Computed values

Task: estimate the ωB97M(2)//PBE0-D3(BJ) result for the gas-phase reaction HfCl3(OPh) → HfCl3 + OPh (remark: not checked against measurements).
Answer: bond strength as the dissociation enthalpy at T = 298 K 444.2 kJ/mol